Computed values

Task: estimate the PET-OMAD-S (machine-learned potential) result for CaLaSe₂ in I4₁/amd (remark: without LO-TO splitting).
Answer: ω_max(Γ) 190 cm-1

Q: What does PBEsol give for Sc₄PtCu₂Ga in R3̄m (remark: without LO-TO splitting)?
A: The ω_max(Γ) is 244 cm-1.

Q: What does PET-OMAD-S (machine-learned potential) give for CaZn₃Ge₂ in C2/m (remark: without LO-TO splitting)?
A: The ω_max(Γ) is 232 cm-1.

Task: estimate the rVV10 result for La2PbI2 in R-3m (remark: without LO-TO splitting).
Answer: ω_max(Γ) 138 cm-1

Task: estimate the PBEsol result for Sc₅BiSe₄ in Immm (remark: without LO-TO splitting).
Answer: ω_max(Γ) 291 cm-1

Task: estimate the PBEsol result for BaBi₂O₆ in P3̄1m (remark: without LO-TO splitting).
Answer: ω_max(Γ) 555 cm-1

Task: estimate the PBEsol result for Hf₃ZrC₂Sn₂ in P3m1 (remark: without LO-TO splitting).
Answer: ω_max(Γ) 594 cm-1

Task: estimate the PBEsol result for LiAgMoO₄ in I4̄ (remark: without LO-TO splitting).
Answer: ω_max(Γ) 870 cm-1

Task: estimate the PBEsol result for HfAuAg in P4/nmm (remark: without LO-TO splitting).
Answer: ω_max(Γ) 163 cm-1

Task: estimate the PBEsol result for Ba2NiP in R3m (remark: without LO-TO splitting).
Answer: ω_max(Γ) 249 cm-1

Task: estimate the PBEsol result for MgScZr₂ in Pmm2 (remark: without LO-TO splitting).
Answer: ω_max(Γ) 238 cm-1

Q: What does EAM (force field) give for PtAg₃ in I4/mmm (remark: without LO-TO splitting)?
A: The ω_max(Γ) is 196 cm-1.

Task: estimate the SevenNet-0 (machine-learned potential) result for ScInSe₂ in R3m (remark: without LO-TO splitting).
Answer: ω_max(Γ) 212 cm-1

Task: estimate the PBEsol result for Fe₄Co₃PtNi₂ in Amm2 (remark: without LO-TO splitting).
Answer: ω_max(Γ) 297 cm-1

Task: estimate the PET-OMat-S (machine-learned potential) result for Fe₆Pt₅Ni in Immm (remark: without LO-TO splitting).
Answer: ω_max(Γ) 244 cm-1

Task: estimate the PBEsol result for ScRu₂CoGa₄ in R3̄m (remark: without LO-TO splitting).
Answer: ω_max(Γ) 296 cm-1